Calculated properties

Calculations on a Ru atom (bonded to 7 C, and to Co of the surface) of intact adsorbed tricarbonyl(1,3-cyclohexadiene)ruthenium on adsorbate-free Co(0001) (1.19 nm⁻² coverage) with r²SCAN+rVV10 yield a shortest bond length Ru-C of 1.98 Å, a longest bond length Ru-C of 2.26 Å, a bond length Ru-Co (to the surface) of 2.57 Å and a height above the adsorbate-free surface's top heavy atom of 2.2 Å.